Simulation summary

Crystal  Symmetry  System  Functional  Remark  Result
Bi2 Li1 Na1 O12 Ti4  No. 38  -  PBEsol  doubtful: it relaxed to a cell whose proportions differ from the given one's by over 8%  computed smallest direct gap 2.504 eV
Ge1 Si5  No. 13  +3% biaxial strain in the (001) plane, other dimensions held  MS2  -  computed smallest direct gap 0.798 eV
ScBr2I  C2/m  -  HSE06+D3  -  computed smallest direct gap 3.861 eV; shear modulus (Hill average) 5.58 GPa; Young's modulus (Hill average) 14.35 GPa; Poisson's ratio (Hill average) 0.285
InGaPSb  P2221  +1% biaxial strain in the (001) plane  HSE06  -  computed smallest direct gap 0.389 eV
Be1 Te5 Zn4  No. 82  -  HSE06  -  computed smallest direct gap 2.750 eV
C6H8I4Hg2N2  No. 2  at 4 GPa  SCAN+rVV10  -  computed smallest direct gap 1.778 eV
Ag1 Al1 Ca2 Te4  No. 121  -  DSH  -  computed smallest direct gap 3.203 eV
Ge2 Se1 Te1  No. 31  +2.4% biaxial strain in the (010) plane  GW (G0W0@HSE06)  -  computed smallest direct gap 1.202 eV